BN (F-43m), O on N's site next to a vacancy of N, charge +1, spin 1/2, about Cs symmetry, nucleus: B with 3 N at 1.54 to 1.61 Å and 1 B at 1.93 Å, 1.93 Å from the atom with the most spin by HSE06 (remark: this charge is never the stable one) → ¹¹B nuclear quadrupole coupling eQV_zz/h 0.74 MHz, EFG asymmetry (V_xx − V_yy)/V_zz 0.32, N↑ − N↓ in the atom's Voronoi cell 0.169 electrons, site-projected net spin of s character (PAW sphere) 0.021 electrons, atomic p spin population ρ_p (PAW sphere) 0.100 electrons